The neutral Mn(As) defect in tetragonal CsMnAs [P4/nmm, no. 129] (24-atom simulation cell) was studied in DFT-HSE06, where its spin polarization near E_F equals 15.32 %, its total magnetization of the cell equals 5.367 Bohr magnetons and its largest single-site spin moment (m_max) equals 4.276 Bohr magnetons.